First-principles data

Task: estimate the MACE-MPA-0 (machine-learned potential) result for Ba3HfTi2O9 (space group Cmmm) (+2% uniaxial strain parallel to [100]).
Answer: elastic strain energy 4.187 meV/atom and uniaxial stress σ (positive in tension) 4.846 GPa

Task: estimate the SevenNet-0 (machine-learned potential) result for ordered W0.5Mo0.5Co3 (space group P-6m2) (-1.5% uniaxial strain parallel to [11-20]).
Answer: elastic strain energy 1.834 meV/atom and uniaxial stress σ (positive in tension) -3.419 GPa

Task: estimate the PET-OMat-S (machine-learned potential) result for a nanosheet of Sb3InSe2Te4 (uniaxial strain εyy = -0.75%, y in-plane and ⊥ shortest lattice vector).
Answer: elastic strain energy 0.224 meV/atom and σ2D (uniaxial, tensile positive) -0.334 N/m

Task: estimate the rev-vdW-DF2 result for Sn2BiSb3Te8 (space group Cm) ((100) biaxial strain, ε = +0.75%).
Answer: elastic strain energy 0.720 meV/atom and avg. in-plane stress (+ = tension) 0.473 GPa

Task: estimate the EAM (force field) result for PtAgCu2 (space group P2/m) ((001) biaxial strain, ε = -1%).
Answer: elastic strain energy 2.169 meV/atom and avg. in-plane stress (+ = tension) -2.602 GPa

Q: What does MEAM (force field) give for L11 PtCu (space group R-3m) (+1% uniaxial strain parallel to [0001])?
A: The elastic strain energy is 0.563 meV/atom and the uniaxial stress σ (positive in tension) is 1.303 GPa.

Q: What does PET-OMat-S (machine-learned potential) give for a nanosheet of GeBi2Te4 (under an in-plane biaxial strain of +3%)?
A: The elastic strain energy is 10.82 meV/atom and the average in-plane stress (tensile positive) is 2.290 N/m.

Task: estimate the WC result for CdCuO2 (space group R3m) (-0.5% uniaxial strain along [0001]) (remark: doubtful).
Answer: elastic strain energy 0.153 meV/atom and uniaxial stress σ (positive in tension) -0.488 GPa